First-principles data

- Ti(NMe2)4 adsorbed on bare Mo(110), coverage 0.89 per nm², intact: r2SCAN+rVV10 slab deformation energy 0.44 eV, adsorbate distortion energy 1.90 eV, interaction energy between the deformed adsorbate and the deformed surface -5.84 eV, adsorption energy contribution from nonlocal vdW correlation -1.32 eV
- SiCl4 adsorbed on fluorinated hexagonal La2O3(0001), with 15.0 F per nm², intact molecule, surface coverage 0.83 nm^-2: r2SCAN+rVV10 (remark: one of several forms of this termination; the surface is metastable, as it has a lower form) slab deformation energy 0.01 eV, adsorbate distortion energy 0.02 eV, interaction energy between the deformed adsorbate and the deformed surface -0.64 eV, adsorption energy contribution from nonlocal vdW correlation -0.35 eV, change in zero-point energy upon adsorption 0.02 eV, ω_max of the adsorbate (harmonic) 625 cm^-1